Calculated properties

- amorphous InGaZnO4, Ga atom (bonded to 4 O; 3.53 Å from the defect) at an O vacancy holding two H (charge 0; as two H on metals; the missing O was bonded to 2 In and 1 Ga; nearest metals In at 2.0 Å, Ga at 2.0 Å, In at 2.9 Å, Ga at 3.6 Å and Ga at 3.9 Å): LAK on r2SCAN geometries (remark: such values missed their lab check; a learned potential made the glass; includes a lasting rearrangement of the glass; the sign means little, as η is near 1) gallium-71 quadrupolar coupling C_Q 16.0 MHz
- diamond cubic Si (space group Fd-3m), interstitial N: hybrid DFT (HSE06) (remark: a lower state may be missing; unreliable, as a larger cell changes the relaxation energy greatly; this method missed its lab check on levels) mean phonon energy ħω for electron capture at q = +1 24 meV
- wurtzite ZnO (space group P63mc), Mn on Zn's site, charge +2, spin 3/2, about Cs symmetry, nucleus: Zn with 4 O at 1.93 to 2.13 Å, 3.32 Å from the atom with the most spin, mean of 2 alike: hybrid DFT (HSE06) (remark: the isotropic part lacks core polarization) isotropic part of the zinc-67 hyperfine coupling 2.15 MHz, ⁶⁷Zn anisotropic hyperfine constant b (A∥ = a + 2b) 0.20 MHz
- EtOH adsorbed on hydroxylated rutile SnO2(110), with 4.7 terminal OH and 4.7 bridging OH per nm², intact molecule, surface coverage 0.78 nm^-2: rev-vdW-DF2//r2SCAN+rVV10 (remark: not checked against measurements; depends on the slab's thickness) ΔE_ads (negative means binding) -0.72 eV
- gaseous Si(CH2SiMe3)Cl3, name: trichloro(trimethylsilylmethyl)silane: ωB97M-V//ωB97X-D3(BJ) (remark: not checked against measurements) vertical ionization energy 10.50 eV, adiabatic ionization potential 9.46 eV, vertical electron detachment energy of the anion 2.51 eV
- Au atom inserted into amorphous W2C, optimized from starting points in the largest free-volume pockets, avg. over sites: DFT (r2SCAN) (remark: not checked against measurements; a learned potential made the glass; the glass settled further at some sites) heat of solution relative to bulk Au 2.20 eV
- Ge (Fd-3m) with P on 1.85% of the Ge sites (8.1×10²⁰ cm⁻³), periodic array of neutral dopants, at the undoped r2SCAN lattice, no spin-orbit coupling, conduction band edge taken at L: TASK on r2SCAN geometries (remark: not checked against measurements) electron Fermi energy (E_F − E_c) from the unperturbed host band structure at the same carrier concentration 0.458 eV, DOS at the Fermi level in the rigid-band approximation (undoped host, same electron density) 3.9e+21 per eV per cm³
- one H2O molecule on free-standing monolayer h-BN with a triangular nine-atom hole (six B and three N) whose 9 rim atoms each carry one H: r2SCAN+rVV10 (remark: r2SCAN+rVV10 missed its lab check on the few such cases measured; the top lies outside the opening, and another way may avoid it) barrier to pass through the sheet from its deepest physisorption well 0.211 eV, ΔE‡ (in-pore well → highest point of the path through) 0.211 eV